[r2SCAN] monoclinic LiNaSSe3V2 (space group No. 12): electron effective mass = 0.90 mₑ
[r2SCAN+D3(BJ)] monoclinic Pt3S5Se (space group No. 8) (remark: doubtful): electron effective mass = 0.28 mₑ
[GAM] monoclinic AgInO8SSe (space group No. 8): electron effective mass = 0.48 mₑ
[rMS-RPBEl] rhombohedral CrNaSe2 (space group No. 160): electron effective mass = 0.42 mₑ
[r2SCAN+D3(BJ)] rhombohedral BrHHfSe (space group No. 160), two-dimensional crystal, 2-layer stack: electron effective mass = 1.38 mₑ
[r2SCAN] rhombohedral GeOs4Si3 (space group No. 146): electron effective mass = 1.57 mₑ
[HSE06] MoTe2 (space group P-6m2): electron effective mass = 0.52 mₑ
[r2SCAN+D3(BJ)] monoclinic Ga5InSSe5 (space group No. 8), two-dimensional crystal, 1 layer thick: electron effective mass = 0.19 mₑ
[rVV10] rhombohedral HfS6SnTi (space group No. 146), two-dimensional crystal, 1 layer thick: electron effective mass = 0.57 mₑ
[PBEsol+D3(BJ)] orthorhombic FH2K3 (space group No. 71): electron effective mass = 0.67 mₑ
[r2SCAN+D3(BJ)] monoclinic Sb3ScSe4Te2 (space group No. 6): electron effective mass = 0.37 mₑ
[PBEsol] hexagonal As3BrCa2O12Pb3 (space group No. 176): electron effective mass = 0.97 mₑ